{"formula": "SrAu", "sg": "Cmcm", "xc": "DFT-PBE", "density [g/cc]": 7.83, "energy of cohesion [eV per atom]": 3.11, "N(EF) [per eV per atom]": 0.64}
{"formula": "Sr2TeF2", "sg": "I4/mmm", "xc": "r2SCAN+rVV10", "density [g/cc]": 5.04, "signed distance to the hull of all other phases (positive above) [meV atom⁻¹]": 4, "energy of cohesion [eV per atom]": 5.01}
{"formula": "cubic double perovskite Sr2AlSbO6", "xc": "DFT (r2SCAN)", "density [g/cc]": 5.94, "signed distance to the hull of all other phases (positive above) [meV atom⁻¹]": -28, "energy of cohesion [eV per atom]": 5.46}
{"formula": "Cs2TeSe3", "sg": "Pnma", "xc": "r2SCAN+rVV10", "density [g/cc]": 3.86, "signed distance to the hull of all other phases (positive above) [meV atom⁻¹]": 67, "energy of cohesion [eV per atom]": 2.84}
{"formula": "NdTa3S6", "sg": "P6322", "xc": "DFT (r2SCAN)", "density [g/cc]": 7.01, "signed distance to the hull of all other phases (positive above) [meV atom⁻¹]": 8}
{"formula": "ThCr2Si2-type LaIr2Si2", "xc": "DFT (r2SCAN)", "density [g/cc]": 10.90, "signed distance to the hull of all other phases (positive above) [meV atom⁻¹]": -87, "energy of cohesion [eV per atom]": 6.63, "N(EF) [per eV per atom]": 0.31}
{"formula": "ZrRhP", "sg": "Pnma", "xc": "DFT (r2SCAN)", "density [g/cc]": 8.15, "signed distance to the hull of all other phases (positive above) [meV atom⁻¹]": -187, "energy of cohesion [eV per atom]": 6.23, "N(EF) [per eV per atom]": 0.08}
{"formula": "BaW2S7", "sg": "C2", "xc": "r2SCAN+rVV10", "density [g/cc]": 3.67, "signed distance to the hull of all other phases (positive above) [meV atom⁻¹]": 247, "energy of cohesion [eV per atom]": 4.89}
{"formula": "ScCu2GeSi", "sg": "I4mm", "xc": "DFT (r2SCAN)", "density [g/cc]": 6.02, "signed distance to the hull of all other phases (positive above) [meV atom⁻¹]": 28, "energy of cohesion [eV per atom]": 4.54, "N(EF) [per eV per atom]": 0.20}
{"formula": "LaPt", "sg": "Pm-3m", "xc": "r2SCAN+rVV10", "density [g/cc]": 11.56, "signed distance to the hull of all other phases (positive above) [meV atom⁻¹]": 122, "energy of cohesion [eV per atom]": 6.29, "N(EF) [per eV per atom]": 0.69}
{"formula": "orthorhombic MnAl6", "xc": "DFT (r2SCAN)", "density [g/cc]": 3.39, "signed distance to the hull of all other phases (positive above) [meV atom⁻¹]": 16, "energy of cohesion [eV per atom]": 3.66, "N(EF) [per eV per atom]": 0.30, "experiment": "density 3.27 g/cm³ (single crystal, contains slight Zn, Zn0.03Mn0.96Al6)"}
{"formula": "Ag2SeO4", "sg": "Fddd", "xc": "r2SCAN+D4", "density [g/cc]": 5.87, "signed distance to the hull of all other phases (positive above) [meV atom⁻¹]": -53}
{"formula": "LuZrPd2", "sg": "P4/mmm", "xc": "DFT (r2SCAN)", "density [g/cc]": 10.23, "signed distance to the hull of all other phases (positive above) [meV atom⁻¹]": 63, "energy of cohesion [eV per atom]": 5.31, "N(EF) [per eV per atom]": 0.81}
{"formula": "ZrAu3", "sg": "Pmmn", "xc": "DFT (r2SCAN)", "density [g/cc]": 15.51, "signed distance to the hull of all other phases (positive above) [meV atom⁻¹]": -19, "energy of cohesion [eV per atom]": 4.54, "N(EF) [per eV per atom]": 0.49}
{"formula": "ScCuSn", "sg": "P6_3mc", "xc": "DFT (r2SCAN)", "density [g/cc]": 6.59, "signed distance to the hull of all other phases (positive above) [meV atom⁻¹]": 18, "energy of cohesion [eV per atom]": 4.32, "N(EF) [per eV per atom]": 0.15}
{"formula": "Ba3PdO", "sg": "Pnma", "xc": "r2SCAN+rVV10", "density [g/cc]": 6.05, "signed distance to the hull of all other phases (positive above) [meV atom⁻¹]": 30, "energy of cohesion [eV per atom]": 4.15, "N(EF) [per eV per atom]": 0.53}
{"formula": "EuAlGeH", "sg": "P3m1", "xc": "DFT (r2SCAN)", "density [g/cc]": 5.80, "signed distance to the hull of all other phases (positive above) [meV atom⁻¹]": -62, "energy of cohesion [eV per atom]": 3.64, "N(EF) [per eV per atom]": 0.02}
{"formula": "Ni3S4", "sg": "P-3m1", "xc": "DFT-PBE", "density [g/cc]": 4.04, "signed distance to the hull of all other phases (positive above) [meV atom⁻¹]": 81, "energy of cohesion [eV per atom]": 4.09, "N(EF) [per eV per atom]": 0.73, "experiment": "Ni3S4 (cubic, Fd-3m): density 4.77 g/cm³ (298 K)"}
{"formula": "CdSb2O4", "sg": "P2/m", "xc": "r2SCAN+D4", "density [g/cc]": 6.19, "signed distance to the hull of all other phases (positive above) [meV atom⁻¹]": 16}
{"formula": "K2Ag3Ca3Br11", "sg": "Cm", "xc": "r2SCAN+rVV10", "density [g/cc]": 4.08, "signed distance to the hull of all other phases (positive above) [meV atom⁻¹]": 25, "energy of cohesion [eV per atom]": 3.44}
{"formula": "RbLi5O3", "sg": "P4/mmm", "xc": "DFT-PBE", "density [g/cc]": 2.76, "signed distance to the hull of all other phases (positive above) [meV atom⁻¹]": 100, "energy of cohesion [eV per atom]": 3.60}
{"formula": "ThIrSi3", "sg": "I4mm", "xc": "r2SCAN+rVV10", "density [g/cc]": 9.61, "signed distance to the hull of all other phases (positive above) [meV atom⁻¹]": -23, "energy of cohesion [eV per atom]": 6.56, "N(EF) [per eV per atom]": 0.36}
{"formula": "BaNiGa3", "sg": "I4mm", "xc": "DFT (r2SCAN)", "density [g/cc]": 6.50, "signed distance to the hull of all other phases (positive above) [meV atom⁻¹]": 119, "energy of cohesion [eV per atom]": 3.43, "N(EF) [per eV per atom]": 0.55}
{"formula": "Sr2LuSbO6", "sg": "C2/m", "xc": "DFT (r2SCAN)", "density [g/cc]": 6.86, "signed distance to the hull of all other phases (positive above) [meV atom⁻¹]": -79, "energy of cohesion [eV per atom]": 5.70, "experiment": "Sr2LuSbO6 (cubic, Fm-3m): density 6.9 g/cm³"}